DFT results

According to DFT (r2SCAN), Ac2Ir3Sn5 (Ibam) has a net spin moment of 0.0 μB per atom.